First-principles data

S (space group Pnnm), scheme: MBD, parts: molecules; HSE06+MBD (on r2SCAN+rVV10's structures); lattice energy at the HSE06+MBD level 81.8 kJ mol⁻¹